First-principles data

MnMg3Te4 (Pmn2_1, #31) | DFT-HSE06 | ε_inf: 5.20 | index of refraction: 2.28 | linear birefringence: 0.030 | reflectance in the transparent region below the gap: 0.152 | electronic polarisability: 36.7 Å³ per formula unit
In2FeS4 (I-42m, #121), at T = 600 K | r2SCAN+rVV10 | 50% thermal conductivity accumulation frequency at 100 nm grain size: 46 cm⁻¹ | 90% thermal conductivity accumulation frequency at 100 nm grain size: 81 cm⁻¹
Cu2GeTe3 (Imm2, #44), conduction electrons | r2SCAN+SOC (remark: The undoped crystal's own electrons and holes change the coefficient by 10 μV/K or more up to 10²⁰ per cm³ at 300 K, up to 10²¹ at 600 K and up to 10²¹ at 900 K, and the second set's often at heavier doping and lower temperature too. Those values, of which some even have their sign reversed, hang on the overlap, and on giving electrons and holes the same relaxation time. r2SCAN can close a real gap) | thermopower at 300 K for a doping level of 1e+18 cm⁻³: -1 μV K⁻¹ | thermopower at 300 K for a doping level of 1e+19 cm⁻³: -2 μV K⁻¹ | thermopower at 300 K for a doping level of 1e+20 cm⁻³: -5 μV K⁻¹ | thermopower at 300 K for a doping level of 1e+21 cm⁻³: -16 μV K⁻¹
AsP2O7 (P1, #1) | DFT-r2SCAN (remark: signs depend on the cell's orientation) | piezoelectric matrix element e11 (stress-charge form): 0.75 C/m2 | piezoelectric matrix element e12 (stress-charge form): 0.59 C/m2 | piezoelectric matrix element e13 (stress-charge form): 0.44 C/m2 | piezoelectric matrix element e14 (stress-charge form): -0.14 C/m2 | piezoelectric matrix element e15 (stress-charge form): 0.37 C/m2 | piezoelectric matrix element e16 (stress-charge form): 0.44 C/m2